First-principles data

Crystal  Space group  Functional  Computed smallest direct gap [eV]
double perovskite Ba₂NbO₆Sc  -  WC  2.726
IMgSbSe₂  C2/m  HISS  2.196